First-principles data

compound; symmetry; case; method; remark; result
the reaction Ti(N(CH3)2)Cl* → Ti(N(CH3)2)* + Cl* on N/Ti-terminated TiN(100); -; -; harmonic transition-state theory on rev-vdW-DF2; this method missed its lab check on barriers; "decadic logarithm of the forward rate coefficient in s⁻¹ at 200 °C -4.2; decadic logarithm of the forward rate coefficient in s⁻¹ at 300 °C -1.2; decadic logarithm of the forward rate coefficient in s⁻¹ at 400 °C 0.9; 300 °C reverse rate constant per site at unit coverages, log10(k/s⁻¹) 12.3"
Si substituting for W at the coincidence interface of tetragonal WSi2(110) with Si-terminated 3C-SiC(111); -; one antisite atom per 0.71 nm², matched at 4:9 surface cells, rotated by 0.2°, SiC strained by -1.7% and -2.5%; r²SCAN; "not checked against measurements; an idealized interface, with no sites tried inside the SiC"; free-surface segregation energy of an antisite atom from a substitutional site in bulk WSi2 to the WSi2 fracture surface (negative if bound) -4.86 eV
Σ17 (410)[001] symmetric tilt grain boundary in fluorite CoSi2; -; -; r²SCAN + Landauer transport; "this method missed its lab check on pure metals' clean boundaries; a lower structure may exist"; "area-specific resistance 1.75 fΩ m²; mean probability of electron backscattering at the interface 58.1 %; area-normalized Landauer conductance 0.3326 ×10¹⁵ S/m²"
SiMe3(OMe) adsorbed on fluorinated monoclinic HfO2(-111), with 18.3 F per nm²; -; coverage 0.76 per nm², intact; r²SCAN+rVV10; "the surface is metastable, as it has a lower form; a bond of the surface opens"; "net Bader charge of the adsorbate 0.18 e; adsorption-induced change in vacuum level, ΔE_vac -1.69 eV"
aluminum antimonide (AlSb); F-43m, No. 216; coherent twin interface on the (111) plane, a rotation twin, under 3% compressive strain along the plane's normal, counting the work against that constant stress; LDA on r²SCAN geometries; -; potential energy offset for electrons across the fault, cation-face side minus anion-face side 0.008 eV
the gas-phase silylation SiH(CH3)3 + SiH4 → CH3Si(CH3)2SiH3 + H2; -; -; transition-state theory with Eckart tunneling on ωB97M-V//ωB97X-D3(BJ); not checked against measurements; "log10 of the reaction efficiency k/k_coll at 100 °C in the high-pressure limit -46.3; log10 of the reaction efficiency k/k_coll at 200 °C in the high-pressure limit -37.3; log10 of the reaction efficiency k/k_coll at 300 °C in the high-pressure limit -31.3; log10 of the reaction efficiency k/k_coll at 400 °C in the high-pressure limit -27.1"
monoclinic Hf0.5Zr0.5O2, space group P21/c, doped with gallium (6.25% of cation sites) and containing 1.56% compensating oxygen vacancies; -; clamped to the polar phase's (001) plane at -3% biaxial strain, in its own lowest orientation, one quasi-random Hf15Zr15Ga2O63 cell; r²SCAN+rVV10; not checked against measurements; "average low-frequency dielectric constant at constant strain 17.6; clamped out-of-plane static dielectric constant with the long axis normal to the film and the 2-fold axis in-plane 15.5; average high-frequency dielectric constant ε∞ 4.72; ε_min^S (static, smallest principal value) 15.0; second-largest principal static permittivity at constant strain 18.2; largest principal static εr at constant strain 19.5"
β-Si3N4(0001) surface terminated with 6.0 NH2 and 6.0 NH per nm²; -; "band of the torsion of NH2 bonded to N (mixed with the skeletal bend at Mo bonded to four F and two N; one mode per cell) at the reacting site after the step N-MoF5* + N2H4 → N-MoF4(NHNH2)* + HF (earlier: MoF6 binds at N-H and loses F as HF; one surface proton had also moved), 1.5 nm² cell"; GGA-PBEsol; "not checked against measurements; the product may have lower forms; less sure, as it couples to atoms that were held; rough, from few k-points"; absolute IR intensity A per cell (E ∥ surface, both directions summed) 14 km/mol
amorphous oxide of Ga and Zn in the atomic ratio 1:5; -; O atom (bonded to 2 Ga and 1 Zn at 1.83 to 2.13 Å), defect-free, quenched sample 1; r²SCAN with semicore states; "such values missed their lab check; a learned potential made the glass; the sign means little, as η is near 1"; C_Q(¹⁷O) -5.39 MHz
bare Cu(111); -; "reaction [C12H28NSi]* + HfCl4 → Cl* + [C12H28NSi]HfCl3* at a full inhibitor layer of (dimethylamino)dimethyl(octyl)silane (bound by SiMe2(nOct)(NMe2) → SiC12H28N* + ½ H2; 1.3 per nm²), 1.48 nm² cell, gas at 10 Pa"; transition-state theory on optB88-vdW//r²SCAN+rVV10; "not checked against measurements; the product can fall back, so it assumes a further step that takes 1 s; with estimated vibrations"; "log10 of the site-normalized net reaction rate in s⁻¹ at 150 °C, with competing channels neglected -16.8; log10 of the site-normalized net reaction rate in s⁻¹ at 250 °C, with competing channels neglected -15.9; log10 of the site-normalized net reaction rate in s⁻¹ at 350 °C, with competing channels neglected -15.3"
adsorbed SiH4 on Ru(0001) with preadsorbed Cl at 6.9 atoms/nm²; -; 1.02 nm² cell; RPBE//rev-vdW-DF2; "the same calculation in rev-vdW-DF2 missed its lab check on clean surfaces; it may split as it lands"; energy of adsorption (negative = exothermic) -0.15 eV
gas-phase silyl group transfer between CuI and Si2H6 producing Cu(SiH3) and SiH3I; -; -; transition-state theory with Eckart tunneling on r²SCAN-D4//ωB97X-D3(BJ); "not checked against measurements; overstated, as the saddle lies below the reactants"; "log10 k_HPL at 100 °C (k in cm³/molecule/s) -11.6; log10 k_HPL at 200 °C (k in cm³/molecule/s) -11.1; log10 k_HPL at 300 °C (k in cm³/molecule/s) -10.7; log10 k_HPL at 400 °C (k in cm³/molecule/s) -10.5"
Ti_3 cluster on α-cristobalite SiO2(101) with 4.9 single silanols per nm²; -; unreacted with the surface; r²SCAN+rVV10; "this method missed its lab check; may include a change of the surface itself; rests on an intact structure that is metastable against reacting with the surface; the flat form isn't level"; energy of the heaped or upright form less the flat-lying form 0.85 eV
an isolated pair of neutral La and Pt atoms; -; lowest electronic state found, relative to the separate atoms; scalar-relativistic r²SCAN; "not checked against measurements; r2SCAN's free La atom has a configuration that isn't the lowest in ωB97M-V; lacks spin-orbit coupling, which matters here"; "interaction energy at a separation of 2 Å -4.574 eV; interaction energy at a separation of 2.2 Å -6.138 eV"
gas-phase dissociative ionization e⁻ + AlMe2(NEtMe) → AlMe2⁺ + NEtMe + 2 e⁻; -; -; CCSD(T)//ωB97X-D3(BJ); not checked against measurements; 0 K thermochemical threshold energy 10.30 eV
a-InGaZnO (In:Ga:Zn = 1:3:6); -; "Ga atom (bonded to 4 O; 2.91 Å from the defect) at interstitial H (charge +1; as a hydroxyl; nearest metals Ga at 2.3 Å, Zn at 2.5 Å, In at 2.6 Å, In at 2.9 Å and Ga at 2.9 Å)"; HSE06 on r²SCAN geometries; "such values missed their lab check; a learned potential made the glass"; ⁷¹Ga C_Q -22.8 MHz